Computed values

crystal  functional  remark  result
Fm-3m SrS(100) on Pmn21 AgCd2GaS4(100)  r²SCAN+rVV10  -  W_sep 0.47 J m⁻²; shortest nearest-neighbour distance across the interface 2.65 angstrom; interface dipole (ID) -1.90 eV
Pmmn Ag3Sn(001) on P4/nmm BaHCl(001)  r²SCAN+rVV10 with HSE06 band edges  this method failed a lab check: a barrier's change between two metals on one substrate  barrier height Φ_Bn 2.28 eV; barrier height Φ_Bp 2.16 eV
1L-WSTe/1L-HfSeS  r²SCAN+rVV10  unreliable, as it has next to no gap  binding energy E_b 16.20 meV/Å²; interlayer distance 3.644 angstrom; interfacial dipole shift -0.305 eV
Mo2GaC (0001) [P63/mmc]/4H SiC (0001)A  r²SCAN+rVV10 with HSE06 band edges  this method failed a lab check: a barrier's change between two metals on one substrate  barrier height Φ_Bn 1.51 eV; barrier height Φ_Bp 1.64 eV
AlSb/In0.0625Ga0.9375As0.0625Sb0.9375 heterojunction on a (001) AlSb substrate  HSE06 with spin–orbit coupling  -  barrier height for electrons going from AlSb to In0.0625Ga0.9375As0.0625Sb0.9375 -0.719 eV; barrier height for holes going from AlSb to In0.0625Ga0.9375As0.0625Sb0.9375 -0.488 eV; computed bandgap of AlSb 1.543 eV; computed bandgap of In0.0625Ga0.9375As0.0625Sb0.9375 0.336 eV
CrCu on a-HfO2  r²SCAN with HSE06 band edges  a learned potential made the glass; doubtful  barrier height Φ_Bp 3.927 eV
Al3Sc (111)/Pd2Si (11−21)  r²SCAN+rVV10  -  interfacial distance 2.07 angstrom
TaAs2 (20-1) [C2/m]/HfO2 (100) [Pca21]  r²SCAN+rVV10  -  shortest nearest-neighbour distance across the interface 1.96 angstrom; interface dipole (ID) 0.52 eV
AlP (100) [F-43m]/Bi2TeO5 (100) [Aem2]  r²SCAN+rVV10  -  W_sep 1.24 J m⁻²; shortest nearest-neighbour distance across the interface 1.79 angstrom; interface dipole (ID) 1.91 eV
In (101)/Ti-terminated Ti2GaC (0001)  r²SCAN+rVV10  -  W_sep 3.11 J m⁻²; adhesion work (no more than twice the surface energy of the metal) 1.03 J m⁻²; Young contact angle θ_Y 0 deg; interfacial distance 2.36 angstrom
C2/m CoGe(110) on Im-3m Nb(111)  r²SCAN+rVV10  -  W_sep 4.28 J m⁻²; shortest nearest-neighbour distance across the interface 2.46 angstrom; Φ(CoGe) − Φ(Nb) 1.04 eV
Al/F-terminated diamond (111) Schottky contact  r²SCAN  -  γ_int -4.82 J m⁻²
B4C (010) [Cm]/CdO (100) [Fm-3m] heterojunction  r²SCAN+rVV10 with HSE06 band edges  -  barrier height for holes going from B4C to CdO 0.57 eV; barrier height for electrons going from CdO to B4C 3.48 eV
Co2B (110) [I4/mcm]/MgO (100) [Fm-3m]  r²SCAN+rVV10  -  shortest nearest-neighbour distance across the interface 2.09 angstrom; interface dipole (ID) 2.09 eV
HfSi/ZnO (0001) Schottky contact  r²SCAN  -  γ_int -2.08 J m⁻²
amorphous Sc0.7Zr0.3O1.65 on GaN  r²SCAN  a learned potential made the glass  density of the insulating layer 4.135 g cm⁻³; insulator's high-frequency relative permittivity ε_∞ 4.194